formula, space group, functional, result
tetragonal HfAg3Zn12, P4/mmm, r2SCAN, width of hyperbolic range 0.00 eV; mean interband ε2 from 800 to 2500 nm 59
rhombohedral Sc4Ni2Rh, R-3m, r2SCAN, states at the Fermi level per eV per atom of its element (Sc 3d) 0.43; states at the Fermi level per eV per atom of its element (Ni 3d) 0.26; states at the Fermi level per eV per atom of its element (Rh 4d) 0.10
cubic BaIrGa3, Pm-3m, r2SCAN, unscreened plasma energy of free electrons 2.37 eV; lowest plasmon 12.78 eV; sunlight absorbed by an opaque piece 56 %; daylight through a 10 nm film 29 %; mean interband ε2 from 800 to 2500 nm 16
tetragonal CmIr3P, I4mm, r2SCAN, mean Bader charge (Cm) 1.59 e; mean Bader charge (Ir) -0.55 e; mean Bader charge (P) 0.07 e